DFT results

Task: estimate the PBEsol on rescaled r2SCAN geometries result for Clᵢ in TiC [Fm3̄m] (kick-out configuration with Cl on the C site, in equilibrium with 1 bar Cl₂, provided no compound precipitates) (remark: not checked against measurements; the lowest interstitial has a host atom off its site, which may take a high barrier to reach).
Answer: log10 of the equilibrium concentration of dissolved Cl in atoms per host atom at 100 °C -49.3, log10 of the equilibrium concentration of dissolved Cl in atoms per host atom at 400 °C -29.0 and log10 of the equilibrium concentration of dissolved Cl in atoms per host atom at 800 °C -19.6

Task: estimate the r2SCAN+rVV10 on rescaled r2SCAN geometries result for Clᵢ in NbN [P6̄m2] (host N forced off its site and replaced there by Cl, exposed to 1 bar HCl + 1 bar H₂, compound formation suppressed) (remark: not checked against measurements; the small cell strains the interstitial, raising its energy).
Answer: log10 of the equilibrium concentration of dissolved Cl in atoms per host atom at 100 °C -126.0, log10 of the equilibrium concentration of dissolved Cl in atoms per host atom at 400 °C -72.1 and log10 of the equilibrium concentration of dissolved Cl in atoms per host atom at 800 °C -47.0

Q: What does PBEsol on rescaled r2SCAN geometries give for Clᵢ in ZrSi₂ [Cmcm] (host Si forced off its site and replaced there by Cl, exposed to 1 bar HCl + 1 bar H₂, compound formation suppressed) (remark: not checked against measurements)?
A: The log10 of the equilibrium concentration of dissolved Cl in atoms per host atom at 100 °C is -69.6, the log10 of the equilibrium concentration of dissolved Cl in atoms per host atom at 400 °C is -40.6 and the log10 of the equilibrium concentration of dissolved Cl in atoms per host atom at 800 °C is -27.1.

Task: estimate the PBEsol on rescaled r2SCAN geometries result for interstitial Cl in HfC [Fm-3m] (Cl takes a site of C and pushes that atom out, under 1 bar of Cl2, if no compound forms) (remark: not checked against measurements).
Answer: log10 of the equilibrium concentration of dissolved Cl in atoms per host atom at 100 °C -61.6, log10 of the equilibrium concentration of dissolved Cl in atoms per host atom at 400 °C -35.8 and log10 of the equilibrium concentration of dissolved Cl in atoms per host atom at 800 °C -23.8